formula; system; method; remark; W 4f ΔBE due to the defect (initial state, single atom, r = 3.5 Å from the defect centre) [eV]; W 4f ΔBE due to the defect (initial state, single atom, r = 3.6 Å from the defect centre) [eV]; Hf 4f ΔBE due to the defect (initial state, single atom, r = 3.7 Å from the defect centre) [eV]
amorphous HfO₂ capacitor with W(110) electrodes and 6.2 excess O atoms per nm²; "interstitial H (1.2 Å outside the electrode's outer plane; nearest its centre are H at 0.0 Å, W at 1.9 Å and W at 1.9 Å) in a stack"; PBEsol on r2SCAN geometries; "atoms' shifts narrowly missed their lab check; one small model of the interface; the stack has a lower, rebuilt form"; 0.01; 0.02; 0.04